TaW2SnSe3S5 in P3m1 (ε_biax = +0.8% in the (0001) plane) was studied in PBE+D3(BJ), where its a-axis length equals 3.341 Å, its c-axis length equals 24.84 Å, its ρ_calc equals 7.361 g cm⁻³, its avg. NN distance rNN equals 2.510 Å, its shortest W nearest-neighbour distance equals 2.439 Å and its maximum first-shell bond length around tungsten equals 2.555 Å.
Within LAK, cubic LaAlO3 in Pm-3m (+0.5% biaxial strain in the (001) plane) (remark: doubtful) is found to have a harmonic mean of the directional hole effective masses of 0.940 m0.
Within DFT-r2SCAN, RuNiSi4 in R-3m is found to have a heat of formation of -0.33 eV/atom.
Within PET-MAD-S 1.6 (machine-learned potential), Zr in Ibam (remark: doubtful: it relaxed to a cell whose proportions differ from the given one's by over 8%) is found to have an energy relative to bcc of -114.7 meV per atom.
MgHfO3 in R3m was studied in GW (G₀W₀@PBE), where its calculated energy band gap equals 3.23 eV.
Pb2HfSnO6 in Pmm2 was studied in DFT-PBEsol, where its heat of formation equals -2.01 eV/atom.
LiNbO3-type ZnGeO3 in R3c (ε_biax = +1% in the (10-10) plane) was studied in DFT (LDA), where its calculated energy band gap equals 1.69 eV.
Within PBE+D3(BJ), Ga2SeS in P-6m2 (ordering with P-6m2 symmetry, 0% of pairs unlike) is found to have a cell volume per atom of 23.1 Å^3/atom.
GaAlAs2 in P-4m2 was studied in GW (G₀W₀@PBEsol) (remark: doubtful: the step to a band edge, which was taken from another method's bands, may not hold here), where its calculated energy band gap equals 1.73 eV.
InAlO3 in R32 (ε_biax = +1% in the (10-10) plane) was studied in DFT-PBEsol, where its calculated energy band gap equals 2.44 eV.
Sr4Te3Se in Pm-3m (cell parameters taken from Ca4Te3Se) was studied in DFT-PBEsol, where its Voigt–Reuss–Hill shear modulus equals 30.27 GPa, its isotropic Young's modulus in the Voigt–Reuss–Hill (VRH) scheme equals 79.03 GPa, its single-crystal elastic constant C11 equals 169.7 GPa, its single-crystal elastic constant C12 equals 16.60 GPa and its single-crystal elastic constant C44 equals 14.38 GPa.
GeSi3 in P2/m (ε_biax = -0.8% in the (100) plane) was studied in DFT-PBEsol, where its lowest zone-centre optic mode frequency (negative when imaginary) equals 75.92 cm^-1.
A two-dimensional crystal of GaSe was studied in MS2, where its heat of formation equals -0.58 eV/atom.
Al2PAs in P3m1 (+1.5% strain applied along the [11-20] axis) was studied in PET-OMat-S (machine-learned potential), where its strain energy equals 1.664 meV per atom and its uniaxial stress (tension positive) equals 1.613 GPa.
Cd3HgS3Se in P3m1 was studied in Stillinger-Weber (force field) (remark: without LO-TO splitting), where its highest-frequency Γ mode without LO–TO splitting equals 375 cm^-1.
LiMg6GaO8 in P4/mmm (+2% uniaxial strain along [110]) was studied in DFT-PBE, where its cell volume per atom equals 9.6 Å^3/atom.